When (CH3)3SiN(CH3)2 adsorbed on bare Ru(10-10) (molecular adsorption, coverage 1.09 nm⁻²) is calculated with vdW-DF2 (remark: at best metastable, as a reacted form is lower in r2SCAN+rVV10), the shortest N_ads–Ru_surf bond distance is 2.54 Å.